DFT results

compound; case; functional; remark; result
reaction Ir(EtCp)(CO)2* → Ir(EtCp)(CO)* + CO* on Ir(111); -; r²SCAN+rVV10//rev-vdW-DF2; "the same calculation in rev-vdW-DF2 missed its lab check; an adsorbate's ring lies on the surface, and has nearly left its metal"; Ea from the adsorbed reactant 0.17 eV
dissociation of adsorbed H₂O₂ into adsorbed OOH and H on Mo(110) at an EtCp precoverage of 2.3 nm⁻²; surface cell area 1.75 nm²; RPBE//rev-vdW-DF2; "an adsorbed state may be short-lived; only an estimate, as no saddle converged"; Ea from the adsorbed reactant 0.33 eV
surface reaction PF(ads) → F(ads) + P(ads) on Co/Si-terminated CoSi₂(110); -; r²SCAN+rVV10//rev-vdW-DF2; the same calculation in rev-vdW-DF2 missed its lab check; Ea from the adsorbed reactant 0.42 eV
Cl elimination, SiCl₃N(C(CH₃)(NCH₃))(CH₃)* → SiCl₂N(C(CH₃)(NCH₃))(CH₃)* + Cl*, on Ni/Si-terminated NiSi(010) (b < a < c axis convention); -; rev-vdW-DF2; "this method missed its lab check; a lower, chelated state may have been missed; the saddle is mainly another motion than the bond's breaking"; Ea from the adsorbed reactant 0.59 eV
the reaction CH3CH(CH2)CH3* → CH3C(CH2)CH3* + H* on Al/Cu-terminated θ-CuAl2(101); -; rev-vdW-DF2; this method missed its lab check; Ea from the adsorbed reactant 1.03 eV
the reaction Mo(CO)6* → Mo(CO)5* + CO* on Si-terminated Mo5Si3(110); -; optB88-vdW//rev-vdW-DF2; the same calculation in rev-vdW-DF2 missed its lab check; "Ea from the adsorbed reactant 0.57 eV; apparent activation barrier, referenced to the gas-phase reactant 0.08 eV"
reaction Rh(acac)(cod)* → Rh(cyclo[CH2CH2CHCHCH2CHCHCH])(acac)* + H* on Rh(111) precovered with 11.4 Al per nm²; 1.57 nm² cell, acac: acetylacetonate, cod: 1,5-cyclooctadiene; optB88-vdW//rev-vdW-DF2; "the same calculation in rev-vdW-DF2 missed its lab check on clean surfaces' barriers; a bond is so stretched that an adsorbate may be little more than its pieces; the layer has a lower arrangement that the search missed; the search may have missed a lower arrangement of the layer"; Ea from the adsorbed reactant 1.43 eV
reaction Ni(iPr-amd)2* → Ni(iPr-amd)* + iPr-amd* on Al/Ni-terminated NiAl(110) precovered with 12.2 Al per nm²; 1.64 nm² cell, iPr-amd: N,N'-diisopropylacetamidinate; rev-vdW-DF2; "this method missed its lab check on clean surfaces' barriers; the surface itself rearranges; the saddle has no imaginary mode on a rigid slab"; Ea from the adsorbed reactant 0.23 eV